[optB88-vdW//r2SCAN+rVV10] pristine W(110), reaction C6H6N* + H2 → aniline + H* at a full inhibitor layer of aniline (bound by aniline → C6H6N* + ½ H2; 2.0 per nm²), 1.48 nm² cell (remark: r2SCAN+rVV10 missed its lab check on layers' densities and losses): energy of the adsorbed products relative to the separated reactants = -0.86 eV, reaction energy from the separated reactants to the separated products = 1.66 eV, ΔE_rxn (separated reactants → separated products, surface annealed) = 1.59 eV, byproduct desorption energy, E_des = 2.53 eV
[transition-state theory on rev-vdW-DF2//r2SCAN+rVV10] bare TiN(100), reaction [C5H7O2]* + RuCp2 → C5H5* + [C5H7O2]Ru(C5H5)* (RuCp2 = bis(cyclopentadienyl)ruthenium) at a full inhibitor layer of acetylacetone (enol) (bound by Hacac → C5H7O2* + ½ H2; 3.4 per nm²), less one molecule per cell,, 1.78 nm² cell, gas at 10 Pa (remark: not checked against measurements; from a constrained structure, not a true saddle; with estimated vibrations): base-10 logarithm of the unimolecular rate constant from the adsorbed state in s⁻¹ at 250 °C = -36.1
[rev-vdW-DF2] decomposition of surface-bound Ta(CH₃NCH₂) to Ta* and CH₃NCH₂* on Si-terminated TaSi₂ (101̄2) (remark: this method puts whole depositions too far uphill): reaction energy at infinite separation of the adsorbed species = 0.74 eV
[harmonic transition-state theory on optB88-vdW//rev-vdW-DF2] dissociation of adsorbed SiClCH₃ into adsorbed CH₃ and SiCl on the Si-terminated (112) surface of tetragonal WSi₂ (remark: the same calculation in rev-vdW-DF2 missed its lab check on barriers; the surface itself rearranges; a much lower path may exist): log10(k_1/s⁻¹), forward step, T = 200 °C = -1.7, log10(k_1/s⁻¹), forward step, T = 300 °C = 0.8, log10(k_1/s⁻¹), forward step, T = 400 °C = 2.6, log10 of the reverse rate constant in s⁻¹ at 300 °C, per site at unit coverages = -0.3
[detailed balance with unit sticking on RPBE//rev-vdW-DF2] O₂ on a tetragonal MoSi₂(110) surface terminated by both Mo and Si atoms (remark: the same calculation in rev-vdW-DF2 missed its lab check on binding energies; some starts fell apart, so it may be short-lived): log10(k_des/s⁻¹) at 200 °C = -5.0, log10(k_des/s⁻¹) at 300 °C = -1.3, log10(k_des/s⁻¹) at 400 °C = 1.4
[r2SCAN on HSE06 geometries] 4H-SiC in P63mc, Zn on Si's site, 4H polytype, charge +1, spin 3/2, on the hexagonal site of Si, about C3v symmetry (remark: such values missed their lab check; not corrected for spin contamination; values under 150 MHz may be the supercell's): spin-spin dipolar zero-field splitting parameter D = 101 MHz, absolute value of the rhombic ZFS parameter E (spin-spin part) = 0.00 MHz
[LAK on r2SCAN geometries] amorphous InGaZnO_x (In/Ga/Zn molar ratio 3/1/2), O atom (bonded to 1 In, 1 Ga and 2 Zn; 2.76 Å from the defect) at an O vacancy holding one H (charge +1; as H on metal; the missing O was bonded to 2 In and 2 Zn; nearest metals Zn at 1.8 Å, In at 2.1 Å, In at 2.5 Å, Zn at 2.6 Å and In at 3.1 Å) (remark: such values missed their lab check; a learned potential made the glass): electric quadrupole coupling constant C_Q of the O-17 nucleus = -2.65 MHz
[r2SCAN+rVV10] bare Cu(110), inhibitor layer of (dimethylamino)trimethylsilane (bound by SiMe3(NMe2) → SiC5H14N* + ½ H2), 1.08 nm² cell, 0.9 molecules per nm²: mean C-Cu bond length to the surface = 2.12 Å, mean N-Cu bond length to the surface = 2.09 Å, mean Q_Bader of a molecule's largest adsorbed fragment = -0.37 e, difference in cell dipole moment, inhibited minus uninhibited surface (positive if its positive end points outward) = 0.58 e Å